amorphous InGaZnO$_4$ quenched at 3 K/ps, 24 Ga atoms, defect-free, quenched sample 7; HSE06 on r2SCAN geometries (remark: such values missed their lab check; a learned potential made the glass); avg. ⁷¹Ga QCC magnitude (C_Q, all sites): 16.5 MHz; mean gallium-71 quadrupolar coupling magnitude C_Q for the 17 atoms with 4 oxygen nearest neighbours: 16.7 MHz; mean gallium-71 quadrupolar coupling magnitude C_Q for the 7 atoms with 5 oxygen nearest neighbours: 16.0 MHz
Li–I pair (neutral atoms, isolated), lowest electronic state found, classical scattering by the repulsive part of the potential, by centre-of-mass energy; scalar-relativistic PBE0 (remark: not checked against measurements); elastic momentum-transfer cross section Q$_m$ at 100 eV: 2.35 Å²; elastic momentum-transfer cross section Q$_m$ at 300 eV: 1.23 Å²; elastic momentum-transfer cross section Q$_m$ at 1000 eV: 0.512 Å²; elastic momentum-transfer cross section Q$_m$ at 3000 eV: 0.203 Å²
amorphous In-Ga-Zn oxide (In:Ga:Zn = 5:1:6), Zn atom (neighbours O at 1.95, 1.96, 1.99 and 2.00 Å; nearest metal Zn at 3.04 Å; 2.65 Å from the defect) at interstitial H (charge 0; as H on metal; nearest metals Ga at 1.8 Å, Zn at 2.6 Å, Zn at 2.7 Å, Ga at 2.7 Å and In at 3.1 Å); LAK on r2SCAN geometries (remark: a learned potential made the glass; the isotropic part lacks core polarization; this form is never the stable one in HSE06); isotropic ⁶⁷Zn hyperfine coupling constant: -7.1 MHz; ⁶⁷Zn HFC tensor principal value of least magnitude: -6.8 MHz; ⁶⁷Zn hyperfine principal value (intermediate in magnitude): -7.2 MHz; largest-magnitude principal value of the ⁶⁷Zn hyperfine tensor: -7.5 MHz
bromellite (BeO), In-on-Be substitution (InBe), charge -1; HSE06 (remark: from a small supercell, whose images affect the defect strongly); d_In–O (3 nearest O): 2.09 Å; spring constant along the In–O axis for each of the 3 nearest O atoms: 11.5 eV/Å²; interatomic distance r(In–O) to the 4th closest O atom: 2.33 Å; In–O stretching force constant for the 4th nearest O atom: 4.7 eV/Å²
β-SiC, C self-interstitial (C$_\text{i}$), 3C polytype, charge 0, spin 1, about D2d symmetry, nucleus: Si with 4 C at 1.87 to 1.89 Å, 7.33 Å from the atom with the most spin, mean of 8 alike; PBEsol on HSE06 geometries (remark: not a gapped ground state in this method); local spin population from Voronoi analysis: 0.004 electrons
hydroxylated monoclinic HfO2(001), with 7.6 bridging OH per nm², N atom (in C8H25HfN4; bonded to 2 C and Hf, and to Hf of the surface) of reacted Hf(NMe2)4 (turned into C8H25HfN4 (with H from the slab, on Hf and O)), coverage 0.95 per nm²; PBEsol ΔSCF on r2SCAN+rVV10 geometries (remark: not checked against measurements; other products may be lower); N 1s core-level shift with respect to N bound to 2 C and Hf in gas-phase Hf(NMe2)4: -0.12 eV
the aqueous conversion of [TaO(C2HO4)(C2O4)(H2O)2] (pentagonal bipyramidal, singlet, ligand bound by 4 carboxyl O, protonated at carboxyl O) to [Ta(C2O4)2(OH)(H2O)] (octahedral, singlet, ligand bound by 4 carboxyl O), balanced by liquid water; ligand, in any protonation state: oxalate; ωB97M-V/SMD//B3LYP-D4 with no outer waters (remark: not checked against measurements); standard Gibbs free energy change at 25 °C: 1.6 kJ mol⁻¹
beta-Si$_3$N$_4$ (space group P6$_3$/m), Sb-on-Si substitution (SbSi), net spin 1 μB at charge -2 and 0 μB at charge -3; HISS + one-dimensional multiphonon theory with HSE06 coupling (remark: it has rearranged away from the named sites; one vibration describes it poorly; the repulsion is overstated; depends on where the coupling is taken; such values missed their lab check badly, and real capture can be far faster); σ$_n$ (direct multiphonon, 300 K, q = -2): 4.8e-20 cm²
adsorbate-free Mo(110), surface Mo atom (bonded to 10 Mo, and to C and Mo of the adsorbate; 0.1 Å above the adsorbate-free surface's top heavy atom) beside intact adsorbed Mo(C6H6)2, coverage 0.89 per nm²; r2SCAN+rVV10 (remark: partly dissociated, with a bond stretched by over 18%; at best metastable, as a reacted form is lower); smallest bonded Mo–Mo distance: 2.66 Å; maximum Mo–Mo bond length: 3.33 Å; Mo(surface)-C(adsorbate) bond distance: 2.55 Å; d(Mo_surf–Mo_ads): 2.79 Å
COS/α-quartz SiO$_2$(0001), geminal silanol density 9.7 nm⁻², coverage 0.70 per nm², intact; ωB97M-V//r2SCAN+rVV10 (remark: the same calculation in r2SCAN+rVV10 missed its lab check); adsorption energy (negative if bound): -0.25 eV
rock-salt MgO supercell with 3 of its 16 Mg atoms replaced by Be, lowest arrangement found, stress-free, space group Cm, pseudocubic axes a ≤ b ≤ c; PBEsol on r2SCAN+rVV10 geometries (remark: this method missed its lab check); a-axis high-frequency permittivity ε$_∞$: 3.16; b-axis optical permittivity: 3.16; clamped-ion dielectric constant in the c direction: 3.16
a bilayer of α-In2Se3 (fourfold side down) on α-In2Se3 (fourfold side up) sliding from AcBbA BcCaB to AcBbA CaAbC stacking, under a vertical pressure of 8 GPa, sites lettered from the bottom, anions in capitals; HSE06-D3(BJ) on r2SCAN+rVV10 geometries (remark: not checked against measurements; a layer's own planes slip at some shifts, so it may keep its form only by symmetry; the stacking is a saddle in r2SCAN+rVV10 once the layers' own planes may shear; rough at this method's coarser settings); change in the vacuum-to-vacuum electric potential difference, top minus bottom: -20.9 mV; magnitude of ΔP_2D/2 on switching (out-of-plane dipole per unit area): 0.092 pC/m